Calculated properties

We ran HSE06//r2SCAN+rVV10 on the removal of one surface atom as SiCl4(g) on α-quartz SiO2(10-10) with 7.6 vicinal silanols per nm², after adsorbing 6.1 HCl per nm² (1.31 nm² surface cell) (remark: not checked against measurements; an upper bound) and found that its energy cost of removal at the easiest site found, with any ligands abstracted from the surface is 3.98 eV.
When the gas-phase dissociative ionization e⁻ + SiF(NMe2) → SiF + NMe2⁺ (rearranged) + 2 e⁻ is calculated with PBE0-D3(BJ)//ωB97X-D3(BJ) (remark: not checked against measurements), the thermodynamic threshold energy at 0 K is 9.92 eV.
When a Si atom (bonded to 2 F, and to O of the surface) of intact adsorbed SiF2 on amorphous HfO2 with 6.7 OH per nm² (coverage 0.84 per nm²) is calculated with PBEsol ΔSCF on r2SCAN+rVV10 geometries (remark: not checked against measurements; one small patch, and a learned potential made the glass), the Si 2p3/2 BE shift from Si with 2 bonded F neighbors in SiF$_{2}$ vapor is -3.55 eV.
We ran HSE06 hybrid DFT on nitrogen substituting for silicon with added hydrogen close to the interface between Si$_{3}$N$_{4}$ and Si(001) (Si side of interface 1, d = 2.1 Å) (remark: one site in one model) and found that its total spin magnetization in charge state +2 is 0.00 Bohr magnetons.
When the gas-phase electron-impact dissociative ionization e + NbFCl$_{4}$ → NbFCl$_{3}$⁺ + Cl + 2e is calculated with CCSD(T)//ωB97X-D3(BJ) (remark: not checked against measurements; some of this molecule's thresholds have a large triples correction), the thermodynamic threshold energy at 0 K is 10.93 eV.
We ran r2SCAN+rVV10 on the band of the antisymmetric Al-N stretch of NH bonded to three Al (one mode per cell) at the reacting site after the step N-H* + Hf(NEtMe)4 → N-Hf(NEtMe)3* + HNEtMe on AlN(10-10), with one NH2 on each top Al and one H on each top N (0.9 nm² cell) (remark: noisy force constants; the product may have lower forms) and found that its harmonic vibrational frequency is 684 1/cm.
We ran r2SCAN + T-matrix and Boltzmann transport on an Ir$_{Zn}$ center in indium gallium zinc oxide (ZnInGaO$_{4}$) [#160] (ordered cell, q = +3, no phonon-electron scattering, isotropic average) (remark: this method missed its lab check on dopants that give free carriers; the defect's scattering is probably a little low; the real, disordered material conducts heat much less well) and found that its critical defect density n$_{c}$ for a 10% loss of lattice thermal conductivity (LTC) at room temperature is 1.4e+19 cm^-3 and its critical defect density n$_{c}$ for a 50% loss of lattice thermal conductivity (LTC) at room temperature is 3.1e+20 cm^-3.
We ran G0W0@ωB97X-D3(BJ)//ωB97X-D3(BJ) on gaseous MoCl4(NEtMe) (name: tetrachloro(ethylmethylamido)molybdenum) (remark: not checked against measurements) and found that its ionization energy of occupied level 7, counted from the highest, degenerate levels grouped is 11.8 eV, its ionization energy of occupied level 8, counted from the highest, degenerate levels grouped is 12.0 eV, its ionization energy of occupied level 9, counted from the highest, degenerate levels grouped is 12.8 eV, its ionization energy of occupied level 10, counted from the highest, degenerate levels grouped is 13.1 eV, its ionization energy of occupied level 11, counted from the highest, degenerate levels grouped is 13.3 eV and its ionization energy of occupied level 12, counted from the highest, degenerate levels grouped is 13.6 eV.